| Formula | Symmetry | Theory | Result |
|---|---|---|---|
| Tl$_2$Hg$_2$ZnSe$_4$ | No. 15 | r²SCAN | electronic permittivity 9.41 |
| LaOsIr$_2$Al$_2$ | No. 65 | r²SCAN | formation energy -0.7 eV per atom |
| Li4CeSn2 | R-3m | LDA | magnetic moment 0.0 μB per atom |
| SrPbS$_2$ | No. 166 | DD-r²SCANH with spin-orbit coupling | excess of the least direct gap over the band gap by DD-r2SCANH 0.00 eV |